r2SCAN+rVV10 with HSE06 band edges run on CuGaSe2(110)/Ba2TiO4(10-1) stack finished: valence-band edge of the film above that of the substrate = 3.05 eV, conduction-band edge of the film above that of the substrate = -1.35 eV
r2SCAN with HSE06 band edges run on CaSi on ZnTe(001) (remark: this method failed a lab check: a barrier's change between two contacts on one III–V crystal; this method failed a lab check: a barrier's change between two nitrides or other such compounds on Si or Ge) finished: E_c − E_F at the interface = 0.64 eV, E_F − E_v at the interface = 1.32 eV
r2SCAN+rVV10 with HSE06 band edges run on Cu2O(110)/HfS3(001) stack finished: valence-band edge of the film above that of the substrate = 0.18 eV, conduction-band edge of the film above that of the substrate = 0.20 eV
r2SCAN+rVV10 run on Rh(111)–brookite-structured TiO2(110) interface finished: metal–substrate distance = 1.65 Å
r²SCAN run on Ho/Cd2SeTe(110) Schottky contact finished: interface energy = -3.32 J/m2
r2SCAN+rVV10 run on Cu(111)/ML Sb2Te3 finished: work per unit area to rigidly separate the interface = 1.184 J/m2, interlayer spacing at the contact = 2.31 Å, work function Φ of the contact = 5.052 eV, vacuum level shift on adding the 2D layer = -0.753 eV
r2SCAN+rVV10 with HSE06 band edges run on GaAs(110)/CaSnF6(01-12) stack finished: valence-band edge of the film above that of the substrate = 6.53 eV, conduction-band edge of the film above that of the substrate = -0.13 eV
HSE06 run on H as an interstitial at the interface of Ge on Si(111), 1.95×10¹⁴ per cm² finished: E_seg (from bulk Si) = -0.04 eV, E_seg (from bulk Ge) = -0.04 eV, impurity energy in bulk germanium relative to bulk silicon = 0.00 eV